First-principles data

Q: What does HSE06 give for the point defect W_As in orthorhombic Cu3AsS2Se2 in Fmm2 (1/4 substitution) (remark: doubtful: a missing or small moment may come from starting with too little spin, or none)?
A: The density of states within about 0.4 eV of the Fermi level is 0.166 states/eV per atom.

Task: estimate the r²SCAN result for the point defect V_Ta^{0} in monoclinic TaRu5 in C2/c (36-atom supercell).
Answer: density of states within about 0.4 eV of the Fermi level 0.996 states/eV per atom

Q: What does MGGAC give for monoclinic Ag2SbTe2Se in Cm?
A: The density of states within about 0.4 eV of the Fermi level is 0.591 states/eV per atom.

Task: estimate the r²SCAN+D3(BJ) result for hexagonal TiMoSSe3 in P-6m2.
Answer: density of states within about 0.4 eV of the Fermi level 0.326 states/eV per atom

Q: What does HSE06 give for LaSc2O4 in I41/amd?
A: The density of states within about 0.4 eV of the Fermi level is 0.330 states/eV per atom.

Task: estimate the r²SCAN result for hexagonal Co3Ni in P63/mmc.
Answer: density of states within about 0.4 eV of the Fermi level 0.691 states/eV per atom, spin polarisation near the Fermi level -61.99 % and largest spin moment on one atom 1.897 μB

Task: estimate the r²SCAN result for the point defect V_Pt^{0} (site 2 of 4) in triclinic Pt2Cu in P-1 (36-atom supercell).
Answer: density of states within about 0.4 eV of the Fermi level 0.806 states/eV per atom

Q: What does HSE06 give for the point defect N_O in tetragonal Sr2Ti2AsSbOF2 in I4mm (1/4 substitution) (remark: doubtful: the cell isn't fully relaxed)?
A: The density of states within about 0.4 eV of the Fermi level is 0.241 states/eV per atom.

Q: What does SG4 give for Ag substituting for Cu in SrNiCuSi in P-6m2 (1 in 8)?
A: The density of states within about 0.4 eV of the Fermi level is 0.505 states/eV per atom.

In the lab, MnNi3 (Pm-3m) shows an ordered moment of 3.18 μB (Cu3Au type, ordered, for Mn, 298 K, neutron diffraction).
Q: What does BEEF-vdW give for L12 MnNi3 in Pm-3m?
A: The density of states within about 0.4 eV of the Fermi level is 1.026 states/eV per atom, the spin polarisation near the Fermi level is 8.69 % and the largest spin moment on one atom is 3.184 μB.

Q: What does vdW-DF-cx give for Ir4PtCu in Amm2?
A: The density of states within about 0.4 eV of the Fermi level is 1.245 states/eV per atom.

Q: What does r²SCAN give for Fe3Pt2Ni2 in P-1?
A: The density of states within about 0.4 eV of the Fermi level is 0.709 states/eV per atom, the spin polarisation near the Fermi level is -61.41 % and the largest spin moment on one atom is 3.162 μB.

Task: estimate the r²SCAN result for the point defect Mn_Ni in tetragonal HfNi2Si2 in I4/mmm (1/10 substitution).
Answer: density of states within about 0.4 eV of the Fermi level 0.508 states/eV per atom

Task: estimate the HSE12s result for the point defect V_Hf^{0} (site 2 of 4) in trigonal Hf4ZrSe8Te2 in P3m1 (45-atom supercell).
Answer: density of states within about 0.4 eV of the Fermi level 0.095 states/eV per atom

Q: What does vdW-DF-C09 give for the point defect Rh_Mo^{0} (site 1 of 2) in orthorhombic Mo2IrRh in Pmm2 (32-atom supercell)?
A: The density of states within about 0.4 eV of the Fermi level is 0.728 states/eV per atom.

Q: What does rMS-RPBEl give for the point defect Al_Zn (next to 3 Au and 9 Zn) in hexagonal AuZn5 in P-62m (6.67% Al substitution)?
A: The density of states within about 0.4 eV of the Fermi level is 0.198 states/eV per atom.